First-principles data

* Ru(dmbd)(CO)3 adsorbed on Ru(0001) precovered with 7.5 H per nm², 1.59 nm² cell, dmbd: 2,3-dimethylbutadiene: rev-vdW-DF2 (remark: a ligand is bound by another atom than usual) longest C–O bond in the adsorbed species 1.24 Å